cubic double perovskite barium magnesium tungstate, Ba-site Pr
functional: r2SCAN with HSE06 band edges
remark: further charges may be stable; 4f levels left out
transition level above valence band (+1/0): 3.60 eV
transition level below conduction band (+1/0): 0.72 eV